{"compound": "NbSi2", "space_group": "P6222", "system": "freestanding (10-11) thin film (t = 1.13 nm), 29 atomic layers, both faces Si-terminated and cut 0.67 Å above the next Si layer, 300 K, current along [1-210]", "method": "PBEsol + non-self-consistent spin-orbit coupling on rescaled r²SCAN geometries", "remark": "not checked against measurements; partly reconstructed from the ideal cut", "ballistic Landauer conductance per unit width at μ − EF = -0.2 eV [G₀/nm]": 2.32, "ballistic Landauer conductance per unit width at μ − EF = -0.1 eV [G₀/nm]": 2.10, "ballistic Landauer conductance per unit width at μ − EF = +0.1 eV [G₀/nm]": 2.77, "ballistic Landauer conductance per unit width at μ − EF = +0.2 eV [G₀/nm]": 2.78}
{"compound": "amorphous In-Zn oxide (In:Zn = 1:3)", "system": "O atom (bonded to 3 In and 1 Zn; 3.72 Å from the defect) at an O vacancy (charge 0; the missing O was bonded to 1 In and 3 Zn; nearest metals In at 1.7 Å, Zn at 1.8 Å, Zn at 2.1 Å, Zn at 2.5 Å and In at 3.3 Å)", "method": "LAK on r²SCAN geometries", "remark": "such values missed their lab check; a learned potential made the glass; it may ionize in a larger cell", "¹⁷O quadrupolar coupling constant C_Q [MHz]": -2.16}
{"compound": "ZrO2", "space_group": "P42/nmc", "system": "tetragonal structure, in tension along [100], other stresses relaxed", "method": "r2SCAN", "remark": "past the first instability in r2SCAN", "minimum eigenvalue of the acoustic tensor at 2.5% tensile strain [GPa]": -3.0, "minimum eigenvalue of the acoustic tensor at 5% tensile strain [GPa]": -44.5, "minimum eigenvalue of the acoustic tensor at 10% tensile strain [GPa]": -150.1, "minimum eigenvalue of the acoustic tensor at 17.5% tensile strain [GPa]": -101.4, "minimum eigenvalue of the acoustic tensor at 27.5% tensile strain [GPa]": -10.6}
{"compound": "Ru", "space_group": "P63/mmc", "system": "ordered alloy with S on 1 of 16 Ru sites, neutral Ru15S cell of symmetry Pm, in tension along [0001], other stresses relaxed", "method": "r2SCAN", "remark": "the cell distorts with no load, and only one orientation of that was followed", "ε_trans (⊥ load, ⊥ [2-1-10]) at ε_axial = +1% [%]": -0.3, "ε_trans (⊥ load, ⊥ [2-1-10]) at ε_axial = +2.5% [%]": -0.7, "ε_trans (⊥ load, ⊥ [2-1-10]) at ε_axial = +5% [%]": -1.3, "ε_trans (⊥ load, ⊥ [2-1-10]) at ε_axial = +7.5% [%]": -1.8, "ε_trans (⊥ load, ⊥ [2-1-10]) at ε_axial = +8.8% [%]": -2.1, "ε_trans (⊥ load, ⊥ [2-1-10]) at ε_axial = +9.4% [%]": -2.2}
{"compound": "substitutional F at the O site in a-InGaZnO with In:Ga:Zn = 2:1:1", "system": "at an O site originally bonded to Zn at 1.91 Å, Zn at 1.95 Å, In at 2.18 Å, In at 2.28 Å", "method": "HSE06", "remark": "a learned potential made the glass; not checked against measurements; one site in one model", "Fermi level, counted upwards from the conduction band minimum, at which the ion takes two electrons and parts into a neutral O vacancy and a distant ion (charge +1) [eV]": 0.83}
{"compound": "Pca2₁ HfO2 with Al on 6.25% and Nb on 6.25% of the cation sites", "system": "(001) film at -2% biaxial strain, one quasi-random Hf28Al2Nb2O64 cell, uniform polarization reversal with oxygen crossing the cation planes, through Pbcm", "method": "HSE06 on r²SCAN+rVV10 geometries", "remark": "not checked against measurements", "energy barrier for polarization reversal [meV per formula unit]": 158.8}
{"compound": "α-Al2O3", "space_group": "R-3c", "system": "complex formed by Zr incorporated on the Al sublattice and Zr incorporated on the Al sublattice, charge -1, spin 1/2, about Ci symmetry, nucleus: Zr with 6 O at 2.07 to 2.23 Å, part of the defect and with the most spin, mean of 2 alike", "method": "PBEsol on HSE06 geometries", "remark": "not checked against measurements; the sign means little, as η is near 1", "⁹¹Zr quadrupole coupling constant CQ [MHz]": 30.7}
{"compound": "hexagonal GaN", "system": "Pb incorporated on the Ga sublattice, charge 0, spin 1/2, about C3v symmetry, nucleus: N with 3 Ga at 1.92 to 1.93 Å and 1 Pb at 2.23 Å, 3.66 Å from the atom with the most spin, mean of 3 alike", "method": "r²SCAN on HSE06 geometries", "¹⁴N nuclear quadrupole coupling constant [MHz]": 0.07, "net spin within the atom's Voronoi cell [electrons]": 0.166}
{"compound": "ordered Hf0.5Zr0.5O2", "space_group": "Cmmm", "system": "Mn interstitial", "method": "HSE06", "remark": "a lower state may be missing; less sure for a partly filled d or f shell; the host's gap may be too narrow; this method missed its lab check", "(+/0) charge transition level above the VBM [eV]": 4.99, "(+/0) charge transition level below the CBM [eV]": 0.37}
{"compound": "reaction MoO2(acac)2* → MoO(acac)2* + O* on Mo(110) precovered with 9.1 NH per nm²", "system": "1.75 nm² cell, acac: acetylacetonate", "method": "harmonic transition-state theory on optB88-vdW//rev-vdW-DF2", "remark": "the same calculation in rev-vdW-DF2 missed its lab check on clean surfaces' barriers; the layer has a lower arrangement that the search missed; the barrier may be too high, as the path starts above the reactants' lowest state; the layer rearranges into a higher form than its reference, and a lower one may exist; any barrier to entering the layer is left out; may be too fast, as any rise to the separated fragments isn't counted", "common logarithm of the reaction probability per surface collision from the gas phase at 300 °C, layer blocking not included": 0.0}
{"compound": "bilayer of PtSSe (Se-Pt-S from the bottom) on H-MoTe2 sliding from AbA BaC to AbA CbA stacking", "system": "sites lettered from the bottom, anions in capitals, strained to a common lattice", "method": "r²SCAN+rVV10", "remark": "not checked against measurements", "cell parameter a [angstrom]": 3.571, "biaxial strain of the H-MoTe2 layer [%]": 0.99, "(a − a0)/a0 of the PtSSe (Se-Pt-S from the bottom) layer under biaxial strain [%]": -0.98, "lone-PtSSe-layer potential step magnitude on this lattice [V]": 0.736, "change in the electrostatic potential offset (upper vacuum plateau minus lower) [mV]": -24.3, "switchable 2D polarization (half the absolute change in out-of-plane dipole moment per unit area) [pC/m]": 0.108}
{"compound": "AlAs", "space_group": "F-43m", "system": "primary Al recoil, bonded to 4 As, 144-atom cell at 0 K, kicked along [-1 -0.72 0.65], 11° from pointing at a bonded neighbour, on a line that passes 0.5 Å from the As atom 2.4 Å ahead, one trajectory after a recoil of 22.6 eV", "method": "HSE06 on r²SCAN geometries", "remark": "not checked against measurements", "stored energy of the relaxed damage [eV]": 7.66}
{"compound": "AlRh", "space_group": "Pm-3m", "system": "randomly distributed substitutional F on Rh sites, 6.1 per 100 lattice sites, or 12% of the Rh sites, atoms at rest, averaged over directions", "method": "PBEsol + Kubo-Greenwood", "remark": "many defects may have changed form on relaxing", "residual electrical resistivity [μΩ-cm]": 120, "concentration-normalised residual resistivity of the defects [μΩ cm per % of sites]": 20}
{"compound": "gas-phase dissociative ionization e⁻ + SiF2(NHtBu) → SiF2⁺ + NHtBu + 2 e⁻", "method": "CCSD(T)//ωB97X-D3(BJ)", "remark": "not checked against measurements", "thermochemical threshold Eth(0 K) [eV]": 13.09}
{"compound": "asymmetric 61.9° grain boundary (1 -5 5)/(-7 -1 1) (Σ17) in bcc Ta", "method": "r2SCAN", "remark": "may depend on the cell's size", "r_max of the interstitial voids (to the nearest nucleus) [angstrom]": 2.20}
{"compound": "single Ni adatom at a close-packed step on vicinal Nb(110)", "method": "RPBE", "remark": "the same calculation in r2SCAN+rVV10 missed its lab check on barriers; the slab's magnetism may be an artefact", "activation energy for adatom hopping on the upper terrace [eV]": 0.377, "Ea for hopping along the step foot [eV]": 0.401, "interlayer hopping barrier Ea, upper step edge → lower terrace [eV]": 0.918, "saddle-point energy for hopping down the step relative to the terrace-diffusion saddle point [eV]": 0.637, "exchange barrier for interlayer transport down the step, measured from the upper-edge site [eV]": 0.618, "step-edge (Ehrlich–Schwoebel) barrier for interlayer exchange, descent saddle minus terrace saddle [eV]": 0.337}
{"compound": "adsorbate-free InP(110)", "system": "etch step *PH + HBr(g) → Br (on 1 In) + *PH-H (HBr splitting its H-Br bond; once the site has reacted with 1 HBr), 1.47 nm² cell", "method": "r²SCAN+rVV10", "P-H distance of the newly formed bond in the product [angstrom]": 1.42}
{"compound": "Zn_Hf point defect close to the interface of amorphous HfO2 on amorphous InGa3Zn2O8", "system": "0.9 Å into the amorphous HfO2 from interface 2, at a site bonded to 6 O", "method": "HSE06", "remark": "one site in one model; a metastable level; this method missed its lab check", "(-1/-2) charge transition level above the a-InGa3Zn2O8 VBM [eV]": 1.33, "E_CBM(a-InGa3Zn2O8) − ε(-1/-2) [eV]": 1.53, "(-1/-2) charge transition level above the a-HfO2 VBM [eV]": 1.26, "E_CBM(a-HfO2) − ε(-1/-2) [eV]": 4.30}
{"compound": "AlN", "space_group": "P63mc", "system": "interstitial H at the threading mixed (a+c) dislocation, Burgers vector 1/3⟨11-23⟩, line along [0001], glide plane (1-100), lowest core structure found, one defect per 10.0 Å of line", "method": "r2SCAN", "remark": "not checked against measurements", "core-site defect level (+1/-1) above bulk Ev [eV]": 2.67, "core-site defect level (-1/-2) above bulk Ev [eV]": 3.50, "bulk defect level (+1/-1) above Ev [eV]": 2.61}
{"compound": "α-quartz SiO2", "system": "complex formed by C incorporated on the Si sublattice and the F interstitial, net spin 0 μB at charge +1 and 1 μB at charge 0", "method": "HISS", "remark": "the same atoms are lower as another defect; it has rearranged away from the named sites; this method missed its lab check", "(+/0) charge transition level above the VBM [eV]": 3.64, "(+/0) charge transition level below the CBM [eV]": 5.33}
{"compound": "Y interstitial in a-Ta3N5", "system": "charge +3, mean over cells", "method": "r²SCAN+rVV10 on r²SCAN geometries", "remark": "not checked against measurements; a learned potential made the glass; a lower path may be missing", "diffusion barrier for 10 Å of travel starting at the global-minimum site [eV]": 4.78}
{"compound": "Sn interstitial in a-HfO2", "system": "charge +1, mean over cells' lowest sites", "method": "r2SCAN", "remark": "this method missed its lab check; a learned potential made the glass; an electronic state is unsure", "distance from Sn to its nearest neighbor [angstrom]": 2.12}
{"compound": "(111)-oriented TiN with one NH on every N site of the next growth layer", "system": "Ru atom (bonded to 4 O) of intact adsorbed RuO4, coverage 1.08 per nm²", "method": "r²SCAN+rVV10", "remark": "an idealized termination; a bond of the surface opens", "d_min(Ru–O) [angstrom]": 1.68, "largest bonded Ru–O distance [angstrom]": 1.87, "vertical position with respect to the top non-H surface atom prior to adsorption [angstrom]": 3.5}
{"compound": "thermal ALD of Ni2Si on Ni-terminated δ-Ni2Si(100) (axes b < a < c) from Ni(EtCp)2, then SiH4, then H2", "system": "doses: 10 Pa for 2 s then 100 Pa for 10 s then 100 Pa for 10 s, with 5 s purges", "method": "a mean-field microkinetic model on rev-vdW-DF2 (worse than guessing on published processes)", "remark": "this model missed its lab check; growth from the precursor alone may be false; the model has no sink for the precursor's carbon, so any that stays limits growth; saturation is unsure, as dense layers rebuild the surface; by-products leave only because the model's crowding weakens their binding; self-limited growth, off the film's composition, with solid SiC favoured; the amount may depend on the film's assumed reach; growth that counts as self-limited may still rise with the dose", "net Ni gain per ALD cycle at a substrate temperature of 400 °C [atoms/nm²]": 29, "net Si gain per ALD cycle at a substrate temperature of 400 °C [atoms/nm²]": 58}